First-principles data

Q: What does rSCAN give for a 2D sheet of cadmium(II) iodide?
A: The valence band maximum below the vacuum level is 6.73 eV.

Q: What does r²SCAN give for a sheet of CaH2O2?
A: The valence band maximum below the vacuum level is 5.21 eV.

Task: estimate the PW91 result for a 2D sheet of germanium monoselenide.
Answer: valence band maximum below the vacuum level 4.62 eV

Task: estimate the PBE+D2 result for a sheet of H3OF.
Answer: valence band maximum below the vacuum level 8.89 eV

Q: What does HSEsol give for a 2D sheet of ordered In0.5Ga0.5S?
A: The valence band maximum below the vacuum level is 6.92 eV.

Task: estimate the WC result for a 2D sheet of ordered InSe0.5S0.5.
Answer: valence band maximum below the vacuum level 6.16 eV

Task: estimate the LAK result for a 2D sheet of ordered Ge0.5Sn0.5SSe.
Answer: valence band maximum below the vacuum level 6.36 eV

Q: What does PBEsol give for a 2D sheet of tungsten telluride (under an in-plane biaxial strain of +1.6%)?
A: The valence band maximum below the vacuum level is 4.82 eV.

Task: estimate the LDA result for a 2D sheet of BiSbI6 (under an in-plane biaxial strain of +1.6%).
Answer: valence band maximum below the vacuum level 6.39 eV

Task: estimate the HSE06@PBE result for a 2D sheet of W3S4Se2 (under an in-plane biaxial strain of +1.2%) (remark: doubtful).
Answer: valence band maximum below the vacuum level 5.41 eV

Task: estimate the r²SCAN result for a sheet of Pb2SSe.
Answer: valence band maximum below the vacuum level 4.39 eV

Q: What does PBE give for a sheet of Ge2SiP3 (+3% biaxial strain in its plane)?
A: The valence band maximum below the vacuum level is 5.64 eV.

Q: What does PBEsol give for a 2D sheet of AsSbSTe2 (under an in-plane biaxial strain of +3%) (remark: doubtful)?
A: The valence band maximum below the vacuum level is 5.93 eV.

Q: What does rSCAN give for a sheet of Bi2S3 (+1.2% biaxial strain in its plane)?
A: The valence band maximum below the vacuum level is 6.73 eV.

Task: estimate the r²SCAN result for a 2D sheet of ordered W0.5Mo0.5O2.
Answer: valence band maximum below the vacuum level 6.79 eV

Task: estimate the r²SCAN result for a sheet of ZrSn3S8 (+1.2% biaxial strain in its plane).
Answer: valence band maximum below the vacuum level 7.04 eV

Task: estimate the PBE result for a sheet of ZnSnO2.
Answer: valence band maximum below the vacuum level 5.14 eV

Q: What does PBE give for a 2D sheet of tin bismuth indium selenide (SnBiInSe4) (remark: doubtful)?
A: The valence band maximum below the vacuum level is 5.70 eV.

Task: estimate the PBE result for a sheet of Cd2SeS.
Answer: valence band maximum below the vacuum level 5.11 eV

Task: estimate the MS2 result for a 2D sheet of ZrPtS2Se2 (uniaxial strain ε_xx = +1.5%, x ∥ shortest lattice vector) (remark: doubtful).
Answer: valence band maximum below the vacuum level 6.07 eV

Task: estimate the PBEsol result for a sheet of Mo2S3Se (remark: doubtful).
Answer: valence band maximum below the vacuum level 5.97 eV

Q: What does PBE give for a 2D sheet of ordered W0.5Mo0.5Se2?
A: The valence band maximum below the vacuum level is 5.21 eV.

Q: What does r²SCAN give for a 2D sheet of ordered Hf0.5Ti0.5Se2 (uniaxial strain ε_xx = +4%, x ∥ shortest lattice vector)?
A: The valence band maximum below the vacuum level is 5.59 eV.

Task: estimate the r²SCAN result for a sheet of HfSe2.
Answer: valence band maximum below the vacuum level 5.95 eV

Task: estimate the r²SCAN result for a 2D sheet of vanadium(V) oxide.
Answer: valence band maximum below the vacuum level 9.18 eV

Task: estimate the r²SCAN result for a sheet of InGaSSe (+0.5% biaxial strain in its plane) (remark: doubtful).
Answer: valence band maximum below the vacuum level 6.20 eV

Q: What does HSE06@PBE give for a 2D sheet of gallium(II) telluride?
A: The valence band maximum below the vacuum level is 5.67 eV.

Task: estimate the PBEsol result for a 2D sheet of ZrSnN2Cl2 (under an in-plane biaxial strain of -2%).
Answer: valence band maximum below the vacuum level 6.90 eV

Task: estimate the PBEsol result for a 2D sheet of GeBi2Te4.
Answer: valence band maximum below the vacuum level 5.17 eV

Task: estimate the HSE06@PBE result for a 2D sheet of tungsten molybdenum sulfide (WMo2S6) (under an in-plane biaxial strain of +0.8%).
Answer: valence band maximum below the vacuum level 6.06 eV

Task: estimate the r²SCAN result for a 2D sheet of boron antimonide.
Answer: valence band maximum below the vacuum level 4.66 eV

Q: What does LDA give for a 2D sheet of hafnium tin sulfide (HfSn3S8) (under an in-plane biaxial strain of +1%)?
A: The valence band maximum below the vacuum level is 6.77 eV.